Calculated properties

Formula	Symmetry	Case	Theory	VBM depth below vacuum [eV]
(11-20) ZrSrPI surface	R3m	8.1 Å thick	DFT-LDA	2.71
SiBiTe3	P-31m	sheet, 1 layer	PBEsol+D3	5.33
(100) PbSr4S5 surface	I4/mmm	8.4 Å thick	HISS	5.18
(11-20) ScCsS2 surface	R3m	17.2 Å thick	GGA-PBEsol	3.86
(010) ThLi2K2S4 surface	C2/m	6.2 Å thick	r²SCAN	3.16
Ba3AlN3	P63/m	(0001) surface, 11.1 Å film	HSE	3.15
(010) RaS2 surface	C2/c	4.8 Å thick	r²SCAN	5.24
SnGe	P63/mmc	(10-11) surface, 10.9 Å film, hydrogen-capped	r²SCAN	4.58
(100) PbCs2Cl2Br2 surface	I4/mmm	5.6 Å thick	HISS	6.43
CdCl2	-	freestanding sheet	r²SCAN	8.38
(010) SnSrS2 surface	P2_1/m	6.2 Å thick	r²SCAN	4.49
HfGeO4	P-421m	(100) surface, 4.6 Å film	TASK	8.07